Simulation summary

gallium(III) nitride (GaN) in P6₃mc, Mg interstitial at the a+c mixed threading dislocation core, b = 1/3⟨11-23⟩, line direction [0001], slip plane (11̄00), lowest-energy core found, one defect every 10.4 Å along the line by r²SCAN -> nearest-neighbor distance of Mg in bulk, q = +2 2.04 Å, Löwdin atomic charge on Mg in the bulk (q = +2) 1.74 e
tantalum metal (Ta) in Im3̄m, magnesium replacing tantalum at the pure edge (1/2)⟨111⟩ dislocation, Burgers vector b = 1/2⟨111⟩, ξ = ⟨112⟩, glide on (110), linear defect density of 1 per 8.0 Å by GGA-PBEsol -> d_NN(Mg) in the bulk 2.9 Å, Löwdin charge of Mg in the bulk 1.20 e